Task: estimate the r2SCAN+D3(BJ) result for the (10-10) surface of SrZnO2 [P3121] (16.3 Å film).
Answer: electron affinity χ 1.90 eV

Q: What does r²SCAN give for the monoclinic CoLaC2(010) surface [Cc, no. 9] (slab thickness = 13.5 Å)?
A: The electron affinity χ is 2.78 eV.

Q: What does r²SCAN give for the tetragonal AlTlPo2(100) surface [I4/mcm, no. 140] (slab thickness = 8.6 Å)?
A: The electron affinity χ is 4.51 eV.

Task: estimate the r²SCAN result for a two-dimensional structure of rhombohedral NbInO3 [R-3, no. 148] (2-layer).
Answer: electron affinity χ 3.43 eV

Q: What does PBEsol give for the orthorhombic BiAl2SbO8(010) surface [Cmmm, no. 65] (slab thickness = 9.8 Å)?
A: The electron affinity χ is 6.86 eV.

Task: estimate the HISS result for the (10-10) surface of RbKNaSb [P-3m1] (4.9 Å film).
Answer: electron affinity χ 1.25 eV

Q: What does r2SCAN+D3(BJ) give for the (100) surface of CaRhSiN [P4/nmm] (3.9 Å film)?
A: The electron affinity χ is 3.40 eV.

Task: estimate the N12-SX result for a sheet of ZrBrCl [R3m] (1 layer) (remark: doubtful).
Answer: electron affinity χ 2.73 eV

Q: What does r2SCAN+rVV10 give for the (100) surface of Mg2AgGaSe4 [I-42m] (14.9 Å film)?
A: The electron affinity χ is 4.73 eV.

Q: What does PBEsol give for the tetragonal Cd2Rb3Cl7(001) surface [I4/mmm, no. 139] (slab thickness = 13.1 Å)?
A: The electron affinity χ is 3.50 eV.

Q: What does HSE03 give for a two-dimensional structure of GaHgTeI (remark: doubtful)?
A: The electron affinity χ is 3.70 eV.

Task: estimate the PBEsol result for the monoclinic HgCu2SiSeTe3(010) surface [Cm, no. 8] (slab thickness = 4.3 Å) (remark: doubtful: the cells may differ in a second way, such as a distortion that only some of them made, so their differences needn't come from the stated change).
Answer: electron affinity χ 4.34 eV